Calculated properties

We ran DFT (PBEsol) on CsPbBr3 (R-3c) (-1.5% biaxial strain in the (0001) plane) and found that its total energy per atom referenced to zero strain is 1.572 meV/atom and its mean in-plane normal stress in the tension-positive convention is -0.418 GPa.
When triclinic RbCsHOCl (P1) (+1.5% (001) biaxial strain, out-of-plane dimension fixed) is calculated with DFT (PBEsol), the total energy per atom referenced to zero strain is 1.534 meV/atom and the mean in-plane normal stress in the tension-positive convention is 0.599 GPa.
When orthorhombic Zn2MgSrF8 (Cmmm) (biaxially strained by +2.4% in the (001) plane) is calculated with DFT (PBEsol), the total energy per atom referenced to zero strain is 6.104 meV/atom and the mean in-plane normal stress in the tension-positive convention is 3.013 GPa.
We ran rigid-ion Morse (force field) on monoclinic ZnMg2O3 (Cc) (biaxially strained by +2.4% in the (001) plane) and found that its total energy per atom referenced to zero strain is 9.356 meV/atom and its mean in-plane normal stress in the tension-positive convention is 5.119 GPa.